[DD-RSH-CAM] ordered In0.5Al0.5P (P-4m2), point defect Mo_{i} (remark: a lower state may be missing; a charge may not be stable; this method missed its lab check): most positive stable charge = 3 e